DFT results

sixfold-coordinated site on ScF₃(100), reaction Sc* + 3 F* + 2 HBr(g) → Sc vacancy + ScFBr2(g) + 2 HF(g) at a top Sc atom (originally bonded to 6 F), cell area 1.62 nm² / ωB97M-V//r2SCAN+rVV10 (remark: r2SCAN+rVV10 missed its lab check on which materials etch; includes a rearrangement of the surface; the vacancy's form may be peculiar to r2SCAN+rVV10) / overall reaction energy per atom removed 4.78 eV
GaF3(01-12) at its fivefold site, reaction Ga* + 3 F* + 3 H2(g) → Ga vacancy + GaH3(g) + 3 HF(g) at a top Ga atom (originally bonded to 5 F), 2.01 nm² cell / rev-vdW-DF2//r2SCAN+rVV10 (remark: r2SCAN+rVV10 missed its lab check on which materials etch) / overall reaction energy per atom removed 5.58 eV
CuCl(110), reaction Cu* + Cl* + H2(g) → Cu vacancy + CuH(g) + HCl(g) at a top Cu atom (originally bonded to 3 Cl), 1.60 nm² cell / r2SCAN+rVV10 (remark: this method missed its lab check on which materials etch; the whole slab distorted, so it may not be the real surface) / overall reaction energy per atom removed 4.06 eV
bulk crystalline CdF₂ in Fm-3m, etch reaction CdF2(s) + CO(g) → CdF2(CO)(g) / ωB97M-V//r2SCAN+rVV10 (remark: only r2SCAN+rVV10 has a lab check's verdict) / overall reaction energy per atom removed 3.00 eV
amorphous ZrF4, reaction Zr* + 4 F* + 2 SiBr4(g) → Zr vacancy + ZrF2Br2(g) + 2 SiFBr3(g) at a top Zr atom (originally bonded to 6 F), 1.39 nm² cell / ωB97M-V//r2SCAN+rVV10 (remark: r2SCAN+rVV10 missed its lab check on which materials etch; one site of one small amorphous model) / overall reaction energy per atom removed 2.33 eV
ZrF₄ (β polymorph), (1̄11) surface, reaction Zr* + 4 F* + 3 Ga(NMe2)3(g) → Zr vacancy + ZrF(NMe2)3(g) + 3 GaF(NMe2)2(g) at a top Zr atom (originally bonded to 6 F), cell area 1.80 nm² / HSE06-D3(BJ)//r2SCAN+rVV10 (remark: r2SCAN+rVV10 missed its lab check on which materials etch) / overall reaction energy per atom removed 3.72 eV
bulk CaF2 in Fm-3m, etch reaction CaF2(s) + H2(g) → CaHF(g) + HF(g) / rev-vdW-DF2//r2SCAN+rVV10 (remark: only r2SCAN+rVV10 has a lab check's verdict) / overall reaction energy per atom removed 6.36 eV
bulk crystalline FeCl₂ in C2/m, etch reaction FeCl2(s) + pyridine(g) → FeCl2(py)(g) (py = pyridine) / rev-vdW-DF2//r2SCAN+rVV10 (remark: only r2SCAN+rVV10 has a lab check's verdict) / overall reaction energy per atom removed 0.54 eV
fluorinated (1̄11) surface of monoclinic HfO₂ with 18.3 F atoms per nm², reaction Hf* + 4 F* + TMEDA(g) → Hf vacancy + HfF4(TMEDA)(g) (TMEDA = tetramethylethylenediamine) at a top Hf atom (originally bonded to 6 F; already out on the surface, 6.3 Å from its lattice site), on a reconstructed surface, cell area 1.31 nm² / rev-vdW-DF2//r2SCAN+rVV10 (remark: not checked against measurements; the surface has many rebuilt forms, and lower ones may exist; the surface is metastable, as it has a lower form) / overall reaction energy per atom removed 0.17 eV
bulk crystalline PbF₂ in Fm-3m, etch reaction PbF2(s) + PMe3(g) → PbF2(PMe3)(g) / rev-vdW-DF2//r2SCAN+rVV10 (remark: only r2SCAN+rVV10 has a lab check's verdict) / overall reaction energy per atom removed 1.39 eV
surface-fluorinated α-Al₂O₃(0001), 10.2 F nm⁻², reaction Al* + 3 F* + HCl(g) → Al vacancy + AlF2Cl(g) + HF(g) at a top Al atom (originally bonded to 3 F and 3 O), on a reconstructed surface, cell area 1.37 nm² / HSE06-D3(BJ)//r2SCAN+rVV10 (remark: r2SCAN+rVV10 missed its lab check on which materials etch; the surface has many rebuilt forms, and lower ones may exist) / overall reaction energy per atom removed 4.72 eV
ZnF2(110), reaction Zn* + 2 F* + PEt3(g) → Zn vacancy + ZnF2(PEt3)(g) at a top Zn atom (originally bonded to 5 F), 1.65 nm² cell / ωB97M-V//r2SCAN+rVV10 (remark: not checked against measurements) / overall reaction energy per atom removed 2.71 eV
α-PdCl2(110), reaction Pd* + 2 Cl* + DME(g) → Pd vacancy + PdCl2(DME)(g) (DME = 1,2-dimethoxyethane) at a top Pd atom (originally bonded to 4 Cl), 1.55 nm² cell / HSE06-D3(BJ)//r2SCAN+rVV10 (remark: not checked against measurements) / overall reaction energy per atom removed 3.72 eV
bulk crystalline SrF₂ in Fm-3m, etch reaction SrF2(s) + CO(g) → SrF2(CO)(g) / ωB97M-V//r2SCAN+rVV10 (remark: only r2SCAN+rVV10 has a lab check's verdict) / overall reaction energy per atom removed 4.36 eV
(110) facet of MgF₂, reaction Mg* + 2 F* + NH3(g) → Mg vacancy + MgF(NH2)(g) + HF(g) at a top Mg atom (originally bonded to 5 F), cell area 1.58 nm² / r2SCAN+rVV10 (remark: this method missed its lab check on which materials etch) / overall reaction energy per atom removed 7.53 eV
amorphous HfOF₂ model, reaction Hf* + 4 F* + 3 SiI4(g) → Hf vacancy + HfFI3(g) + 3 SiFI3(g) at a top Hf atom (originally bonded to 6 F), cell area 1.39 nm² / rev-vdW-DF2//r2SCAN+rVV10 (remark: r2SCAN+rVV10 missed its lab check on which materials etch; one site of one small amorphous model) / overall reaction energy per atom removed 1.84 eV